Computed values

We ran MS2 on tetragonal Ti2LaNaO6 (space group I-42m, No. 121) and found that its volume per atom is 11.5 A^3/atom.
We ran LDA on tetragonal HfGeO4 (space group I-4m2, No. 119) and found that its Debye temperature from elastic wave velocities is 427.4 K.